Computed values

Compound, Symmetry, Case, Method, Remark, Result
hexagonal hafnium diboride, "P6/mmm, No. 191", "platinum impurity atoms dissolved, Δμ_i ≤ 0 and vacancy E_f ≥ 0 as the only bounds on the rich limits, no limits from other compounds", RPBE on r²SCAN geometries, the same calculation in r2SCAN missed its lab check; may not be converged with the cell's size; this route is in doubt, "equilibrium activation energy of diffusion by Hf vacancies, from its most stable site (Hf-rich) 11.54 eV; equilibrium activation energy of diffusion by Hf vacancies, from its most stable site (B-rich) 5.58 eV"
the gas-phase reaction LaCp2F → LaCp2 + F, -, -, PBE0-D3(BJ), not checked against measurements, reaction entropy at 298 K and 1 bar 127 J/(mol K)
amorphous In-Ga-Zn-O (In:Ga:Zn = 1:3:6), -, "O atom (neighbours Ga at 1.90 Å (which has 4 O), Zn at 1.97 Å (4 O), Zn at 2.03 Å (3 O), In at 2.17 Å (5 O); 2.61 Å from the defect) at an O vacancy (charge 0; the missing O was bonded to 1 Ga and 3 Zn; nearest metals Ga at 1.6 Å, Zn at 1.7 Å, Zn at 1.8 Å, Zn at 2.7 Å and Zn at 3.0 Å)", r²SCAN with half a core hole, such values missed their lab check; a learned potential made the glass, shift of the onset of the O K-edge absorption (relative to the same atom without the defect) -0.20 eV; shift of the centroid of the O K-edge absorption (relative to the same atom without the defect) -0.11 eV
reaction H2* → 2 H* on Ru/Si-terminated CsCl-type RuSi(110) precovered with 14.4 H per nm², -, periodic surface cell of 0.97 square nanometres, rev-vdW-DF2, this method missed its lab check on clean surfaces' barriers; getting through the layer probably has a higher barrier, activation barrier from the adsorbed reactant 0.05 eV; reverse activation barrier from the separately adsorbed products 0.09 eV; energy of the transition state relative to the gas-phase reactant -0.01 eV
O vacancy close to the Ge(111)/GeO2 interface, -, "3.0 Å from interface 1 in a-GeO2, coordinated by 2 Ge", HISS, one site in one model; a metastable level in HSE06; not converged with the cell's size; the same calculation in HSE06 missed its lab check, transition level above valence band of Ge (+2/+1) 0.22 eV
cubic carbon, "Fd-3m, No. 227", "vacant C site at the Shockley partial with a 90° angle between line and Burgers vector, Burgers vector 1/6⟨112⟩, line along ⟨110⟩, glide plane (111), core structure: glide set, with the double-period reconstruction, one defect per 10.1 Å of line", HSE06 on r²SCAN geometries, the same calculation in r2SCAN missed its lab check in Si, "binding energy to the dislocation (positive if they attract, Fermi level 0.01 eV above the valence band) 2.51 eV; binding energy to the dislocation (positive if they attract, Fermi level 4.81 eV above the valence band) 3.36 eV"
Ag atom dissolved interstitially in amorphous Si4O5N2, -, "charge state +2, averaged over the lowest-energy site in each cell", r2SCAN, a learned potential made the glass; charge or spin leaves the guest in some cells, Bader charge of Ag 0.72 e; net spin moment 1 μB
"Si0.5Ge0.5(100)-(2×1), with one H on each dimer atom", -, "etch step (*Ge)2(*SiH)Ge• + CHF3(g) → (*Ge)2(*SiH)GeF + CHF2(g) (the dangling bond taking F from CHF3), 1.22 nm² cell", HSE06-D3(BJ)//r²SCAN+rVV10, this method missed its lab check on barriers; one random arrangement of the alloy; semilocal DFT tends to lower or remove radicals' barriers, "activation barrier (from the adsorbed state) 1.69 eV; transition-state energy (relative to the separated reactants) 1.51 eV; reverse barrier (from the adsorbed products) 0.97 eV; overall barrier (largest rise from any state to a later one, desorption included) 1.69 eV"
CH2CCHC adsorbed on Al/Cu-terminated θ-CuAl2(101), -, -, RPBE//rev-vdW-DF2, the same calculation in rev-vdW-DF2 missed its lab check, formation energy (against CH4(g) and H2(g)) 6.86 eV
SiO2/GaN(1-100) stack, -, Si atom (bonded to 3 O at 1.65 to 1.67 Å and 1 Si at 2.44 Å; 1.3 Å from the defect's centre; 5.7 Å into the amorphous SiO2 from the interface) at an O vacancy (charge 0; 5.5 Å into the amorphous SiO2 from the interface) in a stack, r²SCAN ΔSCF on HSE06 geometries, atoms' shifts narrowly missed their lab check; one small model of the interface; the frozen core made Si's shifts 12% too large in test molecules, core-level Si 2p binding-energy shift (relative to the mean line inside the amorphous SiO2 without the defect) -0.18 eV
wurtzite GaN, P63mc, "As on N's site next to interstitial N, net spin 0 μB at charge +1 and 1 μB at charge 0, in a metastable form at charge +1", HSE06 + one-dimensional multiphonon theory, "the pair isn't bound at some charges; other routes probably dominate; such values missed their lab check badly, and real capture can be far faster", direct multiphonon capture cross-section at 150 K (hole capture at charge 0) 7e-21 cm²; direct multiphonon capture cross-section at 450 K (hole capture at charge 0) 4e-20 cm²; direct multiphonon capture coefficient at 300 K (hole capture at charge 0) 1.4e-13 cm³/s; activation energy of the capture cross-section near 300 K (hole capture at charge 0) 0.05 eV
adsorbed CF4 on fluorinated bixbyite-phase In2O3(111) with a bridging F density of 3.4 nm⁻², -, "adsorbed without dissociation, 0.56/nm²", RPBE-D3//r²SCAN+rVV10, not checked against measurements, adsorption energy (negative if bound) -0.15 eV
amorphous In-Ga oxide (In:Ga = 1:5), -, "Ga atom (bonded to 5 O; 3.16 Å from the defect) at an O vacancy holding one H (charge +1; as H on metal; the missing O was bonded to 3 Ga; nearest metals Ga at 1.5 Å, Ga at 1.9 Å, Ga at 3.4 Å, Ga at 3.6 Å and Ga at 3.6 Å)", LAK on r²SCAN geometries, "such values missed their lab check; a learned potential made the glass; includes a lasting rearrangement of the glass; the sign means little, as η is near 1", quadrupole coupling C_Q of ⁷¹Ga -15.2 MHz
orthorhombic silicon carbodiimide nitride, "Aea2, No. 41", La_{C}, r2SCAN, -, "distance from the La atom to its nearest neighbour, N (charge 0) 2.04 Å; displacement of the La atom from the lattice site (charge 0) 1.84 Å; distance from the La atom to its nearest neighbour, N (charge -1) 2.07 Å; displacement of the La atom from the lattice site (charge -1) 1.73 Å; distance from the La atom to its nearest neighbour, N (charge -2) 2.11 Å; displacement of the La atom from the lattice site (charge -2) 1.86 Å"
amorphous indium-gallium oxide (3:1 In:Ga), -, "O atom (neighbours In at 2.06 Å (which has 5 O), In at 2.09 Å (4 O), In at 2.14 Å (6 O); 3.53 Å from the defect) at an O vacancy (charge +2; the missing O was bonded to 3 In; nearest metals In at 2.5 Å, In at 2.6 Å, In at 2.9 Å, Ga at 3.1 Å and In at 3.2 Å)", LAK ΔSCF on r²SCAN geometries, "not checked against measurements; a learned potential made the glass; includes a lasting rearrangement of the glass; without the cell's charged background, about 0.2 eV higher per unit of positive charge", core-level O 1s binding-energy shift (relative to its element's mean in the defect-free film) 0.32 eV
diamond cubic silicon, "Fd-3m, No. 227", "S_{Si}–Au_{Si} pair, M_tot = 1 μ_B at q = 0, M_tot = 0 μ_B at q = -1", r²SCAN + one-dimensional multiphonon theory with HSE06 coupling, "such values missed their lab check badly, and real capture can be far faster", direct multiphonon capture cross-section at 300 K (electron capture at charge 0) 2.9e-16 cm²